Computed values

single chromium adatom on an unsupported perfect monolayer of h-BN by rev-vdW-DF2 on r2SCAN+rVV10 geometries (remark: the same calculation in r2SCAN+rVV10 missed its lab check) → binding energy (at its deepest site, against the free atom, positive if bound) 0.24 eV, energy relative to the free atom (at the transition state for passing through) 5.39 eV
gaseous Hhfac⁺, doublet, cation of: hexafluoroacetylacetone (enol) by ωB97X-D3(BJ) → O-H bond length 1.036 Å, C-H bond length 1.096 Å
gaseous MoCl3(NMe2)2 by ωB97M-V//PBE0-D3(BJ) → ground-state spin multiplicity 2
gas-phase dissociative ionization e⁻ + SiH2Me → SiHMe⁺ + H + 2 e⁻ by ωB97M-V//ωB97X-D3(BJ) (remark: not checked against measurements) → thermochemical threshold energy at 0 K 11.05 eV
Cl_O defect in a-In-Ga-Zn-O with a cation ratio of In:Ga:Zn = 4:2:3 by HSE06 (remark: a learned potential made the glass; not checked against measurements) → standard deviation over sites of the reaction energy of filling the O vacancy (from ½Cl2, charge 0 when empty and +1 when filled, Fermi level at the conduction band minimum) 0.20 eV, standard deviation over sites of the reaction energy of filling the O vacancy (from ½Cl2, charge +2 when empty and +1 when filled, Fermi level at the conduction band minimum) 0.39 eV
the reaction CH2CHCHCH2O* + O* → CH2CHCCH2O* + OH* on Ru(10-11) by harmonic transition-state theory on r2SCAN+rVV10//rev-vdW-DF2 (remark: the same calculation in rev-vdW-DF2 missed its lab check on barriers) → log10 of the forward rate constant in s⁻¹ (200 °C, per site at unit coverages) 0.4, log10 of the forward rate constant in s⁻¹ (300 °C, per site at unit coverages) 2.7, log10 of the forward rate constant in s⁻¹ (400 °C, per site at unit coverages) 4.3, log10 of the backward rate constant in s⁻¹ (300 °C, per site at unit coverages) 3.2
4H-silicon carbide, F(C)–P(Si) center, 4H polytype, charge +1, spin 1/2, on the hexagonal site of Si and the quasi-cubic site of C, about C1 symmetry, nucleus: F with 2 Si at 1.77 Å, part of the defect, 2.58 Å from the atom with the most spin by HSE06 (remark: in a test radical the isotropic part was over 25% off the all-electron value) → isotropic ¹⁹F hyperfine coupling a 436 MHz, axial ¹⁹F hyperfine coupling b (A∥ = a + 2b) 41.1 MHz
the reaction MoCp2* → Mo(cyclo[CCHCHCHCH])(Cp)* + H* on Mo(110) by RPBE//rev-vdW-DF2 → activation barrier from the adsorbed reactant 0.87 eV
Ti (space group P63/mmc), Co on Ti's site at the prismatic ⟨a⟩ edge dislocation, Burgers vector 1/3⟨11-20⟩, line along [0001], glide plane (1-100), one defect per 9.2 Å of line by RPBE on PBEsol geometries (remark: the same calculation in r2SCAN missed its lab check in other metals) → binding energy to the dislocation (positive if they attract) 1.10 eV
an intermediate of the gas-phase ligand exchange SiCl4 + AlH(CH3)2 → SiHCl3 + Al(CH3)2Cl, singlet, with both the old and the new bonds by ωB97X-D3(BJ) → entropy at 298 K and 1 bar relative to the separated reactants -161.0 J/(mol K), Si-Al distance (additional bond between the two reactants) 2.87 Å, Si-Al Mayer bond order (additional bond between the two reactants) 0.16, total Hirshfeld charge on the first reactant's atoms -0.05 e
the gas-phase ligand exchange TaI5 + SiH2Cl2 → TaHI4 + SiHCl2I by transition-state theory with Eckart tunneling on ωB97M-V//ωB97X-D3(BJ) (remark: not checked against measurements) → log10 of the rate constant in cm³ molecule⁻¹ s⁻¹ (100 °C, high-pressure limit) -25.0, log10 of the rate constant in cm³ molecule⁻¹ s⁻¹ (200 °C, high-pressure limit) -23.0, log10 of the rate constant in cm³ molecule⁻¹ s⁻¹ (300 °C, high-pressure limit) -21.7, log10 of the rate constant in cm³ molecule⁻¹ s⁻¹ (400 °C, high-pressure limit) -20.7
an isolated pair of neutral Se and Y atoms, lowest electronic state found, the interaction energy over the bare nuclei's repulsion by scalar-relativistic r2SCAN (remark: not checked against measurements) → screening function (0.3 Å apart) 0.133, screening function (0.35 Å apart) 0.105, screening function (0.4 Å apart) 0.0826, screening function (0.45 Å apart) 0.0668, screening function (0.5 Å apart) 0.0552, screening function (0.6 Å apart) 0.0356
bare, unpassivated (110) RuAl, surface Ru atom (bonded to 6 Al and 4 Ru, and to C and Ga of the adsorbate; 0.2 Å above the adsorbate-free surface's top heavy atom) beside intact adsorbed GaEt3, coverage 1.00 per nm² by RPBE ΔSCF on r2SCAN+rVV10 geometries (remark: its lab check passed, but had no case like this; partly dissociated, with a bond stretched by over 18%; at best metastable, as a reacted form is lower) → core-level Ru 3d5/2 binding-energy shift (relative to the substrate's own line) 0.24 eV
magnesium at the coincidence-lattice interface of copper (111) with the aluminum-terminated (0001) face of α-phase Al2O3, most stable site, one solute atom per 0.72 nm², matched at 13:4 surface cells, rotated by 13.9°, Al2O3 strained by -4.2% and -4.2% by r²SCAN (remark: an idealized interface, with no sites tried inside the Al2O3) → shortest Mg-O distance from the solute 1.95 Å, shortest Mg-Cu distance from the solute 2.37 Å, shortest Mg-Al distance from the solute 2.67 Å, Bader charge of the Mg solute 1.67 e, Voronoi volume of the Mg solute 12.1 Å³
dissociative attachment process e + AsBr2 → Br⁻ + AsBr in the gas phase by ωB97M-V//ωB97X-D3(BJ) (remark: not checked against measurements) → thermochemical threshold energy at 0 K -0.71 eV
an O vacancy near the interface of amorphous Al2O3 on amorphous InGaZnO4, 0.4 Å into the amorphous Al2O3 from interface 2, at a site bonded to 2 Al + 2 In by HSE06 (remark: one site in one model; one charge is only metastable; includes a wider rearrangement of the stack; not converged with the cell's size; an unsure charge correction; a lower structure may be missing; this method missed its lab check; includes rebonding) → vertical level above valence band of amorphous InGaZnO4 (charge +1 to +2) 1.28 eV, relaxation energy after the vertical transition (charge +1 to +2) 2.79 eV, mass-weighted displacement ΔQ between the charge states (+2/+1) 25.6 amu^½ Å
Si(111), with one Br on each top Si atom, etch step (*Si)2SiBr2 + HBr(g) → (*Si)SiBr3 + *SiH (HBr breaking the Si-Si back bond; once the site has reacted with 1 HBr), 1.15 nm² cell by rev-vdW-DF2//r2SCAN+rVV10 (remark: r2SCAN+rVV10 missed its lab check on barriers; a barrierless path may exist; a higher saddle may lie on the way; includes the strain of a crowded layer; other bonds change too; the saddle covers only a later part of the step; the saddle covers only part of the step) → reverse barrier 1.54 eV
an isolated pair of neutral Cr and Zr atoms, lowest electronic state found, relative to the separate atoms by scalar-relativistic CCSD(T) (remark: not checked against measurements; less sure, as one determinant describes the pair poorly) → interaction energy (1.6 Å apart) 2.059 eV
β-tungsten monoboride, r2SCAN structure, axes c < a < b by r2SCAN + Boltzmann transport with a constant mean free path (remark: this method missed its lab check) → ordinary weak-field Hall coefficient at 295 K (negative if electron-like) (field along a) -0.580 ×10⁻¹⁰ m³/C, ordinary weak-field Hall coefficient at 295 K (negative if electron-like) (field along b) -0.678 ×10⁻¹⁰ m³/C, ordinary weak-field Hall coefficient at 295 K (negative if electron-like) (field along c) -1.28 ×10⁻¹⁰ m³/C, ordinary weak-field Hall coefficient at 295 K (negative if electron-like) (averaged over directions) -0.846 ×10⁻¹⁰ m³/C
[Ag(C2H7NO)(H2O)]+ (solvent: water), distorted T-shaped, singlet, ligand bound by 1 alcohol OH and 1 amine N, protonated at coordinated alcohol O; ligand, in any protonation state: ethanolamine by ωB97M-V/SMD//B3LYP-D4 with no outer waters → intrinsic atomic orbital charge on Ag 0.71 e, intrinsic atomic orbital charge on the ethanolamine ligand 0.19 e, intrinsic atomic orbital charge on the water ligand 0.10 e, intrinsic atomic orbital charge on the most positive H 0.437 e
single Hf vacancy in a freestanding 1T-HfS2 monolayer by HSE06 (remark: the same atoms are lower as another defect; such values missed their lab check) → transition level above valence band (+2/0) 0.29 eV, transition level below conduction band (+2/0) 1.89 eV, transition level relative to the vacuum level (+2/0) -6.77 eV
SiHCl3(ads) on Ti5Si3(0001) with Si/Ti termination by r2SCAN+rVV10//rev-vdW-DF2 (remark: the same calculation in rev-vdW-DF2 missed its lab check on binding energies; run without spin, with rev-vdW-DF2's change with spin added; the program warned about an electronic state) → harmonic free energy of adsorption at 10 Pa (200 °C) -1.40 eV, harmonic free energy of adsorption at 10 Pa (300 °C) -1.14 eV, harmonic free energy of adsorption at 10 Pa (400 °C) -0.89 eV
a-SiO2 with an OH site density of 4.1 sites/nm², tetrakis(dimethylamido)molybdenum adsorbed on a full inhibitor layer of acetic acid (bound by AcOH + OH* → C2H3O2* + H2O; 3.4 per nm²), less one molecule per cell,, 1.45 nm² cell, gas at 10 Pa by transition-state theory on r2SCAN+rVV10 (remark: not checked against measurements; one patch of a glass that a learned potential made; the slab has a lower form; with estimated vibrations) → log10 of the equilibrium fractional coverage by the intact molecule, ignoring reactions (250 °C) -11.7
an adatom of Sc on free-standing monolayer 2H-WS2 by HSE06 (remark: such sites, shapes and spins missed their lab check) → net spin moment (charge -1) 0.0 μB, distance from the Sc atom to its nearest neighbour, S (charge -1) 2.29 Å, height of the Sc atom above the sheet's outer atomic plane (charge -1) 1.22 Å, Bader charge of the Sc atom (charge -1) 1.48 e
Σ99 (557)[1-10] STGB in FCC aluminum by RPBE (remark: the same calculation in r2SCAN missed its lab check) → grain boundary energy 0.397 J/m²
gold (Au) (space group Fm-3m), glide on (111) with slip vector 1/6[11-2], beside an intrinsic fault, as in twinning by RPBE on r2SCAN geometries (remark: not checked against measurements) → unstable stacking fault energy (relaxed only along the normal, relative to the perfect crystal) 77.8 mJ/m², fault energy after the whole slip (relaxed only along the normal, relative to the perfect crystal) 25.4 mJ/m²
wurtzite-structure GaN with 25% of its cation sites occupied by Lu, stress-free, one quasi-random Ga36Lu12N48 cell, uniform polarization reversal through the layered hexagonal structure by LDA (remark: not checked against measurements) → switching barrier 283.4 meV per formula unit, energy of the reversed state relative to the start, with the dopants left in place 5.9 meV per formula unit, spontaneous polarization (half the charge switched along c) 119.6 μC/cm²
InAs (F-43m) with Ge on 1.56% of the In sites (2.8×10²⁰ cm⁻³), periodic array of neutral dopants, at the undoped r2SCAN+rVV10 lattice, no spin-orbit coupling by r²SCAN (remark: not checked against measurements) → shift of the valence band edge on doping (aligned at the host's cores) -0.019 eV, spectral weight kept by the valence band edge 99 %, share of the valence band edge on Ge 0.1 %, shift of the conduction band edge on doping (aligned at the host's cores) -0.095 eV, spectral weight kept by the conduction band edge 93 %, share of the conduction band edge on Ge 2.4 %
amorphous In2O3, O atom (bonded to 4 In; 3.27 Å from the defect) at an O vacancy holding one H (charge +1; as H on metal; the missing O was bonded to 3 In; nearest metals In at 1.9 Å, In at 2.0 Å, In at 2.9 Å, In at 3.6 Å and In at 3.7 Å) by r²SCAN (remark: not checked against measurements; a learned potential made the glass; without the cell's charged background, about 0.2 eV higher per unit of positive charge; with the core hole its sign may differ) → initial-state O 1s binding-energy shift (relative to its element's mean in the defect-free film) 0.39 eV, initial-state O 1s binding-energy shift (relative to the same atom without the defect) 0.08 eV
CH3C(CH)NH2(a) → CH3C(C)NH2(a) + H(a) on the Co(0001) facet by harmonic transition-state theory on optB88-vdW//rev-vdW-DF2 (remark: the same calculation in rev-vdW-DF2 missed its lab check on barriers) → log10 of the forward rate constant in s⁻¹ (200 °C) 9.1, log10 of the forward rate constant in s⁻¹ (300 °C) 9.9, log10 of the forward rate constant in s⁻¹ (400 °C) 10.4, log10 of the backward rate constant in s⁻¹ (300 °C, per site at unit coverages) 8.5
the gas-phase ion-pair formation e⁻ + MoF2(NH2) → MoF(NH2)⁺ + F⁻ + e⁻ by ωB97M-V//ωB97X-D3(BJ) (remark: not checked against measurements) → thermochemical threshold energy at 0 K 9.88 eV
the reactant complex of the gas-phase oxidative addition RhCl3 + SiH4 → RhH(SiH3)Cl3, singlet by PW6B95-D3(BJ)//ωB97X-D3(BJ) (remark: not checked against measurements; a ground state's spin is unsure) → enthalpy at 298 K relative to the separated reactants -52.2 kJ/mol